{"compound": "hydroxylated (1̄11) surface of monoclinic ZrO₂ with 4.5 bridging OH groups per nm²", "system": "C atom (in C6H5S; bonded to H and 2 C; one of 5 alike) of reacted PhSH (split into C6H5S (on Zr) and H (on O)), coverage 0.75 × 10¹⁴ cm⁻²", "method": "r2SCAN on r2SCAN+rVV10 geometries", "remark": "other products may be lower", "atoms-in-molecules (AIM) charge on C in the ground state [e]": 0.06, "Q_Bader of C (final state, incl. core-hole charge) [e]": -1.24, "adsorbate Bader electron gain in the core-hole state (overstates charge transfer)": 0.17, "initial-state C 1s CLS range over like atoms (max − min) [eV]": 0.21}
{"compound": "pseudomorphic In0.5Ga0.5As on InP(001)", "system": "P atom (bonded to 4 In at 2.55 to 2.56 Å; 8.2 Å into the InP from the interface) in a stack", "method": "r2SCAN ΔSCF on HSE06 geometries", "remark": "atoms' shifts narrowly missed their lab check; one small model of the interface; the alloy is an ordered stand-in", "ΔBE(P 2p) vs. the InP interior mean [eV]": 0.00}